Simulation summary

- L21 Co2MnSi, point defect Zn_{Co}, sublattice concentration 1/16: vdW-DF2 (remark: doubtful: it includes the strain energy of another functional's geometry) substitution energy 1.69 eV
- AgAu4Cu2 [Pbam], neutral point defect Cu_{Au} (11-fold site), periodic cell with 28 atoms: HSE average DOS within approximately ±0.4 eV of the Fermi level 0.254 states/eV per atom
- Ge2LuO7Y [C2], neutral point defect V_{O} (site 2 of 4), supercell size: 33 atoms, reference: pure elements: MACE-MPA-0 (machine-learned potential) formation energy E_f 4.14 eV
- (100)-oriented CoMnZn2 surface [I4/mmm], film 3.6 angstroms in thickness: r²SCAN average DOS within approximately ±0.2 eV of the Fermi level 0.304 states/eV per atom, DOS spin polarization near EF 34.65 %, maximum atom-resolved spin moment 4.088 Bohr magnetons
- AsIn7Sb6 [R3m], neutral point defect V_{Sb} (site 5 of 6), periodic cell with 42 atoms: v2-sregTM average DOS within approximately ±0.4 eV of the Fermi level 0.136 states/eV per atom
- AsLaPd [P6_3/mmc], point defect Ge_{As}, sublattice concentration 1/8: r²SCAN (remark: doubtful: the average over energy may be far from the value at the Fermi level itself, and can even change the other way) average DOS within approximately ±0.4 eV of the Fermi level 0.213 states/eV per atom
- ordered K0.5Na2.5P [P-6m2]: GGA-PBEsol formation energy from the elements -0.26 eV per atom
- NbInS2, (11-20) film, about 8 Å thick: vdW-DF3-opt1 average DOS within approximately ±0.2 eV of the Fermi level 0.474 states/eV per atom
- (001)-oriented Co4Sn6Y surface [I-42m], film 9.3 angstroms in thickness: GGA-PBEsol electron work function 4.65 eV
- AsMg2Ni3 [P6_3/mmc], point defect In_{Mg}, sublattice concentration 1/12: r²SCAN lattice parameter along the a axis 4.993 angstrom, unit-cell edge length c 7.475 angstrom, doped-site bond distance d_avg, averaged over the 16 nearest neighbours 2.888 angstrom, volumetric strain based on volume per atom 0.600 %
- (110)-oriented F6K2Ni surface [Fm-3m], film 8.6 angstroms in thickness: GGA-PBEsol CBM depth below vacuum 6.46 eV
- Rb2PdCl3I [Amm2], (110) surface, 4.1 Å film: sX-LDA CBM depth below vacuum 3.73 eV
- Y2TaNbO8 [C2]: GGA-PBEsol CBM effective mass 2.39 m0
- BaPtGa [P4/nmm], (100) surface, 6.9 Å film: HSE12s (remark: doubtful: it includes the strain energy of another functional's geometry) specific surface energy 0.62 J/m^2
- Ru7Si6Zr4 [Im-3m], neutral point defect V_{Ru} (12-fold site), supercell size: 34 atoms, reference: pure elements: HSE (remark: doubtful: it includes the strain energy of another functional's geometry) formation energy E_f 2.62 eV
- V12IrRh3 [Fm-3]: r²SCAN atomic volume 13.4 Å³/atom
- Ir2Pt, film, in (010) orientation,, t ≈ 12 Å, outermost Ir atoms replaced with Cu: GGA-PBEsol electron work function 5.14 eV
- Au2Ba4BrClS4 [P2/m]: HSE (remark: doubtful: it includes the strain energy of another functional's geometry) formation energy from the elements -1.74 eV per atom
- InGa3, (100) film, about 8 Å thick ({110} on the underlying tetragonal axes), with Zn for the outermost Ga: AM05 calculated energy gap 0.00 eV
- (110)-oriented La2MgN2 surface [I4/mmm], film 10.6 angstroms in thickness: HSE calculated energy gap 0.00 eV
- BaInZn [C2/m], neutral point defect In_{i}, periodic cell with 24 atoms: r²SCAN largest host-atom relaxation distance 3.279 angstrom
- (110)-oriented HgPd surface [P2_13], film 11.0 angstroms in thickness: r²SCAN+SOC electron work function 4.59 eV
- ordered HgSe0.75S0.25 [Cm]: GGA-PBEsol S-wave velocity of the polycrystalline material 1.335 km s⁻¹, elastic-constant Debye temperature TD 147.8 K
- (100)-oriented Ni2Sb2Y surface [P4/nmm], film 8.7 angstroms in thickness: r²SCAN+rVV10 average DOS within approximately ±0.2 eV of the Fermi level 0.541 states/eV per atom